DFT results

Crystal, System, Method, Remark, Result
a-GaZnO (Ga:Zn = 1:1), "Ga atom (bonded to 5 O at 1.88 to 2.08 Å), pristine structure from quench run 6", r2SCAN with semicore states, such values missed their lab check; a learned potential made the glass, ⁷¹Ga NMR quadrupolar coupling parameter C_Q -13.7 MHz
"loss of one N atom from adsorbed N2O to the Mo(110) surface, leaving NO* and N*, at an oxygen precoverage of 10.7 atoms per nm²", 1.12 nm² surface supercell, rev-vdW-DF2, "not checked against measurements; the layer rearranges into a higher form than its reference, and a lower one may exist; an adsorbed state may be short-lived; it may split as it lands; the layer has a lower arrangement that the search missed", ΔE_rxn (species adsorbed separately) -2.37 eV